compound & space group & system & functional & remark & result \\
\hline
amorphous InGaZnO_x (In/Ga/Zn molar ratio 1/3/6) & - & O atom (bonded to 1 Ga and 2 Zn; 3.84 Å from the defect) at an O vacancy (charge +2; the missing O was bonded to 1 Ga and 2 Zn; nearest metals Zn at 1.9 Å, Ga at 2.4 Å, Zn at 2.5 Å, Ga at 2.8 Å and Zn at 3.6 Å) & r²SCAN & not checked against measurements; a learned potential made the glass; without the cell's charged background, about 0.2 eV higher per unit of positive charge; with the core hole its sign may differ & initial-state O 1s core-level binding energy shift relative to the O average in the defect-free film -0.11 eV; O 1s binding energy shift without final-state effects, relative to the same atom in the absence of the defect 0.04 eV \\
orthorhombic HZO & #65 & $\mathrm{C_{O}}$ defect, on the 4g site with 1 Hf + 2 Zr neighbours at a mean 2.10 Å & DD-RSH-CAM & - & (-1/+4) level relative to the valence band maximum 3.67 eV; (-1/+4) level's depth below the conduction band minimum 2.78 eV; (-2/-1) level relative to the valence band maximum 3.93 eV; (-2/-1) level's depth below the conduction band minimum 2.52 eV \\
orthorhombic AlPd$_{2}$ & #62 & - & optB88-vdW//rev-vdW-DF2 & counts from a falsely ferromagnetic state of an element & ΔH$_{f}$ -0.82 eV/atom \\
bare (100) face of TiN & - & reaction MoO2Cl2 → MoO2Cl* + Cl* at a full inhibitor layer of thiophene (bound by thiophene → C4H3S* + ½ H2; 3.9 per nm²), 1.78 nm² cell & r2SCAN+rVV10 & not checked against measurements; its electronic state is in doubt; other bonds change too & ΔE$_{rxn}$ (separated reactants → adsorbed products) -2.14 eV \\
amorphous Al$_{2}$O$_{3}$ with 7.2 OH/nm² & - & reaction O-H* + MoO2Cl2 → O-MoO2Cl* + HCl at a full inhibitor layer of butyltrihydroxysilane (bound by Si(nBu)(OH)3 + OH* → SiC4H11O3* + H2O; 3.6 per nm²), 1.11 nm² cell, gas at 10 Pa & transition-state theory on rev-vdW-DF2//r2SCAN+rVV10 & not checked against measurements; from a constrained structure, not a true saddle; one patch of a glass that a learned potential made; the separated products may be too high; the slab has a lower form; with estimated vibrations & base-10 logarithm of the per-site net rate in s⁻¹ at 250 °C, assuming no competing reactions -6.0; base-10 logarithm of the per-site net rate in s⁻¹ at 400 °C, assuming no competing reactions -4.7; base-10 logarithm of the per-site net rate in s⁻¹ at 550 °C, assuming no competing reactions -3.8 \\
interstitial H near the interfaces of HfO$_{2}$ on an interfacial SiO$_{2}$ layer on Si(110) & - & 2.7 Å into the amorphous SiO2 from interface 3, the second interface of SiO2 with HfO2, bonded to 1 O at charge +1, bonded to 1 Hf at charge -1 & HSE & one site in one model; one charge is only metastable; its depth differs with its charge; this method missed its lab check & +1/0 CTL with respect to the VBM of Si 2.15 eV; distance of the (+1/0) trap level below E$_{C}$ of Si -1.03 eV; (+1/0) charge transition level above the VBM of amorphous HfO$_{2}$ 4.74 eV; depth of the (+1/0) defect level below the conduction band edge of amorphous HfO$_{2}$ 0.82 eV; (+1/0) charge transition level above the VBM of amorphous SiO$_{2}$ 5.57 eV; depth of the (+1/0) defect level below the conduction band edge of amorphous SiO$_{2}$ 1.90 eV \\
wurtzite GaN & P63mc & Sr on Ga's site, net spin 2 μB at charge +1 and 1 μB at charge 0 & r²SCAN & one charge would lose its carrier to a band & configuration coordinate displacement ΔQ for the +1/0 transition 2.19 amu^½ Å; max. atomic displacement, +1/0 0.16 Å \\
gas-phase reaction Hf(OMe)4 + HF → HfF(OMe)3 + MeOH & - & - & ωB97M-V//PBE0-D3(BJ) & not checked against measurements; the reactants first form a complex; the barrier from the reactants' complex may be much higher & enthalpy of activation at 298 K (one step, relative to separated reactants) -42.8 kJ/mol; ΔG‡ (298 K, 1 bar), one step, relative to separated reactants -4 kJ/mol; ΔG‡ (500 K, 1 bar), one step, relative to separated reactants 23 kJ/mol; ΔG‡ (700 K, 1 bar), one step, relative to separated reactants 50 kJ/mol \\
hydroxyl-covered monoclinic HfO$_{2}$($\bar{1}$11) with OH densities of 2.3 nm⁻² (terminal) and 2.3 nm⁻² (bridging) & - & surface Hf atom (bonded to 6 O, and to N of the adsorbate; 1.9 Å below the adsorbate-free surface's top heavy atom) beside intact adsorbed NF3, coverage 0.76 per nm² & r2SCAN on r2SCAN+rVV10 geometries & at best metastable, as a reacted form is lower & ground-state QTAIM charge of Hf 2.63 e; q$_{Bader}$(Hf) with the core hole (hole charge included) 2.76 e \\
orthorhombic hafnium diphosphide & #62 & r2SCAN structure, axes b < a < c & HSE06 + Boltzmann transport with a constant mean free path & the same calculation in r2SCAN missed its lab check; the mean Hall coefficient's sign depends on the scattering that is assumed; so anisotropic that a polycrystal's value can lie far from the mean & ordinary R$_{H}$ at 295 K (H ∥ a, low-field limit, negative if electron-like) 35.4 ×10⁻¹⁰ m³/C; ordinary low-field Hall coefficient R$_{H}$ for B ∥ b at 295 K (negative for electrons) -29.0 ×10⁻¹⁰ m³/C; R$_{H}$ (ordinary, B → 0, B ∥ c, T = 295 K, negative if electron-like) 11.8 ×10⁻¹⁰ m³/C; ordinary Hall effect (OHE) coefficient averaged over orientations at 295 K (weak field, negative for electrons) 6.08 ×10⁻¹⁰ m³/C \\
Si0.5Ge0.5(100)-(2×1), with one H on each dimer atom & - & etch step (*Si)GeH3 → *SiH + GeH2(g) (GeH2 leaving; once the site has reacted with 2 H2), at the Ge that starts bonded to H at 1.53, H at 1.53, H at 1.54 and Si at 2.39 Å, whose 1.53 Å bond breaks, whose 2.39 Å bond breaks, 1.22 nm² cell & rev-vdW-DF2//r2SCAN+rVV10 & r2SCAN+rVV10 missed its lab check on desorption; may include the relief of strain in an etched pit; one random arrangement of the alloy & reaction energy E$_{rxn}$ with the separated products as the final state 1.87 eV \\
gas-phase dissociation AlMe2(tBu)⁻ → AlMe2⁻ + tBu & - & - & ωB97M-V//ωB97X-D3(BJ) & not checked against measurements; the ion is at best metastable & dissociation energy (T = 0 K) 2.10 eV \\
SiH2Cl adsorbed on Si-terminated CoSi2(111) precovered with 5.4 SiCl per nm² & - & 1.12 nm² cell & RPBE//rev-vdW-DF2 & the same calculation in rev-vdW-DF2 missed its lab check on clean surfaces & energy of formation from SiH$_{4}$(g), HCl(g) and H$_{2}$(g) -0.62 eV; shift in adsorption energy vs. the clean surface (positive if weaker) 0.47 eV \\
gaseous PH2Ph & - & name: phenylphosphine & ωB97M-V without VV10//ωB97X-D3(BJ) & - & μ 1.24 D \\
an isolated pair of neutral Pd and In atoms & - & lowest electronic state found & scalar-relativistic r2SCAN & - & HOMO energy at 0.35 Å -4.66 eV; HOMO energy at 0.4 Å -4.10 eV; HOMO energy at 0.45 Å -4.45 eV; HOMO energy at 0.5 Å -5.01 eV; HOMO energy at 0.6 Å -4.54 eV; HOMO energy at 0.7 Å -2.44 eV \\
the gas-phase ion-pair formation e⁻ + SiMe2(OSiH3) → SiMe2⁺ + SiH3O⁻ + e⁻ & - & - & CCSD(T)//ωB97X-D3(BJ) & not checked against measurements & 0 K thermochemical threshold energy 9.17 eV \\
amorphous InGaZnO4 with 6.9 OH per nm² & - & reacted B2H6 (split into B2H5 (on O) and H (on Ga)), coverage 0.86 per nm² & r2SCAN on r2SCAN+rVV10 geometries & one small patch, and a learned potential made the glass; the surface is metastable, as it has a lower form; other products may be lower & adsorbate-induced vacuum level shift relative to the adsorbate-free surface 0.08 eV \\
zircon (ZrSiO$_{4}$) & - & $\mathrm{Ga_{Zr}}$ defect & r2SCAN with HSE06 band edges & the carriers may be the host's own; a charge may not be stable; the host's gap may be too narrow; the carriers probably lie mostly on the host's atoms; this method missed its lab check & (-2/-1) level relative to the valence band maximum 6.15 eV; (-2/-1) level's depth below the conduction band minimum 0.30 eV \\
GaSb & F-43m & Ge on Sb's site at the coherent twin boundary on (111), a rotation twin, charge -1 & PBEsol on r2SCAN geometries & not checked against measurements & dopant segregation energy at the site closest to the fault plane, taken from the side of the polar fault with the lower dopant energy, negative values meaning segregation is favored 0.034 eV; dopant segregation energy at the most favorable site near the fault, taken from the side of the polar fault with the lower dopant energy, negative values meaning segregation is favored 0.000 eV \\
w-Al$_{0.67}$Sc$_{0.33}$N with 2.08% As on the anion sublattice & - & stress-free, one quasi-random Al32Sc16N47As cell, single domain & HSE & the same calculation in r2SCAN+rVV10 missed its lab check & 33 component of the piezoelectric strain tensor d 19.2 pm/V; 31 component of the piezoelectric strain tensor d -6.9 pm/V; 15 component of the piezoelectric strain tensor d -2.4 pm/V; d33,f (clamped film, along c) 11.15 pm/V \\
bilayer SnSe$_{2}$ (antiparallel, AbC AcB stacking) & - & under a vertical pressure of 1 GPa, sites lettered from the bottom, anions in capitals & optB86b-vdW & not checked against measurements & valence band edge E$_{v}$ relative to the vacuum above the top surface -6.019 eV; CBM energy referenced to the top-surface vacuum level -5.464 eV \\
PdH & Fm-3m & r2SCAN structure & HSE & the lattice has imaginary phonons at 295 K in one or more functionals & Sharvin conductance per unit area through the (001) plane 0.830 ×10¹⁵ S/m²; Sharvin conductance per unit area through the (110) plane 0.842 ×10¹⁵ S/m²; Sharvin conductance per unit area through the (111) plane 0.825 ×10¹⁵ S/m² \\
Sn(NEtMe)4 adsorbed on bare Cu(111) & - & coverage 0.67 per nm², intact & rev-vdW-DF2 & partly dissociated, with a bond stretched by over 18%; at best metastable, as a reacted form is lower in r2SCAN+rVV10 & shortest N(adsorbate)-Cu(surface) bond length 2.02 Å \\
TaSi2 & P6222 & Mn migration by the vacancy mechanism, on Ta's site, paired with a vacancy of Ta & RPBE on r2SCAN geometries & the same calculation in r2SCAN missed its lab check; an upper bound; a lower path may be missing & activation energy of diffusion at a fixed vacancy concentration 5.24 eV \\
Mo(110), with half a layer of O in threefold hollows (2×1) & - & surface Mo atom (bonded to O and 10 Mo, and to O of the adsorbate; 1.2 Å below the adsorbate-free surface's top heavy atom; one of 2 alike) beside reacted hexafluoroacetylacetone (enol) (split into C5HF6O2 (on Mo) and H (on O)), coverage 0.89 per nm² & r2SCAN on r2SCAN+rVV10 geometries & other products may be lower & ground-state QTAIM charge of Mo 0.51 e; q$_{Bader}$(Mo) with the core hole (hole charge included) 0.07 e; peak-to-peak variation of the initial-state molybdenum 3d5/2 shift among like atoms 0.09 eV \\
the intermediate in the aqueous cleavage of the In-P bond of In(OH)2(H2O)-PH2 (a cluster model of InP) by water & - & 1 further explicit water, in pure water, hydrolysis; at this point: with the bond whole and no new group other than water on the metal & ωB97M-V/SMD//B3LYP-D4 & - & WBI(In–P_leaving) 0.43; IAO net charge q(In) of the central atom 1.49 e; charge of the departing P atom in the intrinsic atomic orbital basis 0.19 e \\
oxygen interstitial defect in amorphous In-Ga-Zn oxide of metal composition In:Ga:Zn = 1:2:1 & - & at a site where it rests at charge 0 as a peroxide ion, with O bonded to Zn at 2.00 Å, Zn at 2.03 Å, Zn at 2.14 Å, and O bonded to Ga at 2.03 Å, Fermi level at the conduction band minimum, against ½O2 & HSE06 (relaxed in HSE06) & a learned potential made the glass; not checked against measurements, and a related check on crystals missed; one site in one model & formation energy at charge 0 0.89 eV; formation energy at charge -1 0.50 eV; formation energy at charge -2 -1.26 eV \\
Si(111) with every top Si atom bearing a single Cl & - & etch step H(g) → H (on the site's own Si), with the surface's Si-Si (the named bond) parted (the first reaction of H• near the Si-Si back bond of (*Si)2SiCl2; once the site has reacted with 1 Cl2), 1.15 nm² cell & r2SCAN+rVV10 & an adsorbed atom starts beneath the surface; includes the strain of a crowded layer; its electronic state is in doubt; the path was followed in a higher electronic state & zero-point contribution to the reaction energy, referenced to the separated reactants and taken to the product 0.20 eV \\
amorphous In-Ga-Zn oxide (In:Ga:Zn = 1:3:2) & - & O atom (bonded to 1 Ga and 3 Zn at 1.86 to 2.07 Å), defect-free, quenched sample 5 & r²SCAN & such values missed their lab check; a learned potential made the glass & ¹⁷O QCC (C_Q) -3.04 MHz; electric field gradient asymmetry parameter 0.78 \\
jacutingaite (Pt$_{2}$HgSe$_{3}$) & - & r2SCAN structure & HSE & this method found a gap on its coarse mesh, which may be false & v$_{F}$ (Fermi-surface average) 6.00 ×10⁵ m/s \\
gas-phase reaction SiClF3 → SiF3 + Cl & - & - & a collision-limit estimate on ωB97M(2)//PBE0-D3(BJ) with Lindemann falloff & not checked against measurements & decadic logarithm of the maximum rate coefficient in s⁻¹ at 300 °C in 100 Pa of N$_{2}$ -28.1 \\
S substituting for Mo at the coincidence interface of tetragonal MoSi2(110) with Si-terminated 3C-SiC(111) & - & one solute atom per 0.71 nm², matched at 4:9 surface cells, rotated by 0.1°, SiC strained by -2% and -2.3% & r²SCAN & this method missed its lab check; an idealized interface, with no sites tried inside the SiC & Δ(2γ_int) per solute atom in the Rice-Wang model, solute on the MoSi$_{2}$ fracture surface (negative = embrittling) -1.63 eV; solute-induced change in the work of separation per unit area, with the solute left on the MoSi$_{2}$ fracture surface -0.37 J/m² \\